DFT results

formula	symmetry	case	theory	cell volume per atom [Å³ per atom]
Zr3Bi2Sb	Cmcm, orthorhombic	uniaxial strain ε = -1.5% along [010]	HSE06	24.1